DFT results

## C15 Co2Ta, NSP calculation
PBE results
formation energy per atom: -0.22 eV atom⁻¹

## NaClO4 (sodium perchlorate) (space group No. 88)
PBE0 results
calculated direct band gap: 8.41 eV
density: 2.55 g/cc
lab value: NaClO4 (orthorhombic, Cmcm): density = 2.5 g/cm³ (single crystal)

## Cd4KTl (space group No. 65)
r2SCAN results
net magnetic moment μ: 0.00 Bohr magnetons per atom

## Li2MgS2 (space group No. 186)
r2SCANh results
calculated direct band gap: 4.77 eV
density: 1.81 g/cc
E_compound − E_competing phases: 31 meV/atom

## Mn3S2Se (space group No. 36)
r2SCAN results
V/N: 22.5 A^3/atom

## S4Te2Zr3 (space group No. 156)
r2SCAN+rVV10 results
net magnetic moment μ: 0.00 Bohr magnetons per atom

## CaMg4O5 (space group No. 12)
r2SCAN results
V/N: 10.2 A^3/atom

## Mn3FeN (space group P4/mmm)
r2SCAN results
largest site-resolved magnetic moment: 3.94 μ_B
μ0M: 0.06 T
unsigned degree of spin polarisation at EF: 38 %
ferromagnetic stabilization energy relative to the lowest competing magnetic order: -86 meV per magnetic atom

## Y2OS2 (space group P21/c)
HSE06 results
calculated Eg: 3.58 eV

## Cr2Mg3O8Re (space group No. 115)
r2SCAN results
net magnetic moment μ: 0.00 Bohr magnetons per atom

## LiMgRhAu (space group F-43m)
r2SCAN results
net magnetic moment μ: 0.00 Bohr magnetons per atom

## cubic perovskite BaSiO3 (space group Pm-3m)
PBE0 results
net magnetic moment μ: 0.00 Bohr magnetons per atom